First-principles data

Zn₁₆Si₇CO₃₂ (001) (Cm, #8) was studied in r2SCAN, where its E_surf equals 0.9 J/m².

Within r2SCAN, the (20-21) surface of La2Al7 (P-3m1) is found to have an E_surf of 0.9 J/m².

Within r2SCAN+rVV10, Ag₂CdS₂ (10-1) (P2₁/c, #14) (remark: perhaps lowered by a distortion) is found to have an E_surf of 0.5 J/m².

ScFe₂ (110) (Fd-3m, #227) was studied in r2SCAN, where its E_surf equals 2.1 J/m².

Within r2SCAN, K₈Ag₈Bi₇InCl₄₀ (130) (P-1, #2) (remark: perhaps lowered by a distortion) is found to have an E_surf of 0.1 J/m².

Zr₃Bi (001) (I-4, #82) was studied in r2SCAN, where its E_surf equals 1.2 J/m².

ordered Ba₀.₇₅Sr₀.₂₅Ag (10-1) (Pm, #6) was studied in r2SCAN, where its E_surf equals 0.5 J/m².

Within r2SCAN+rVV10, BaZr₄S₈ (0001) (R-3m, #166) is found to have an E_surf of 0.4 J/m².

Within r2SCAN, the (001) surface of Co₂O(PO₄) (I4₁/amd, #141) is found to have an E_surf of 0.8 J/m².

Sc₄HgS₂ (023) (Cmcm, #63) was studied in r2SCAN+rVV10, where its E_surf equals 1.3 J/m².

NaAlSe₂ (101) (I-42d, #122) was studied in r2SCAN (remark: perhaps lowered by a distortion), where its E_surf equals 0.5 J/m².

LuNi₄B (10-11) (P6/mmm, #191) (without spin polarization) was studied in r2SCAN, where its E_surf equals 2.3 J/m².

Within r2SCAN, Ca₅Au₄ (001) (P2₁/c, #14) is found to have an E_surf of 0.7 J/m².

NaGeN (10-10) (P6₃mc, #186) was studied in r2SCAN+rVV10, where its E_surf equals 1.1 J/m².

Within r2SCAN+D4, the (0001) surface of BiAs (R3m) is found to have an E_surf of 0.5 J/m².

MoIr₅ (010) (Cmmm, #65) was studied in r2SCAN, where its E_surf equals 2.8 J/m².

Ta₃Nb₂B₆ (151) (Cmmm, #65) was studied in r2SCAN, where its E_surf equals 3.2 J/m².

Within r2SCAN, ScMnPt₂ (101) (P4/mmm, #123) is found to have an E_surf of 1.8 J/m².

tetragonal calcium titanate (100) (I4/mcm, #140) was studied in r2SCAN, where its E_surf equals 1.2 J/m².

The (100) surface of half-Heusler YPdSb (F-43m) was studied in r2SCAN, where its E_surf equals 1.1 J/m².

Within r2SCAN+U, tetragonal spinel copper chromite (001) is found to have an E_surf of 1.3 J/m².

Within r2SCAN, the (01-12) surface of Ca7MgZr8(BO3)16 (R-3) is found to have an E_surf of 0.8 J/m².

HoIr (211) (Pm-3m, #221) was studied in r2SCAN, where its E_surf equals 1.8 J/m².

Within r2SCAN, Lu₂Ir₃B₆ (221) (Cmmm, #65) is found to have an E_surf of 2.0 J/m².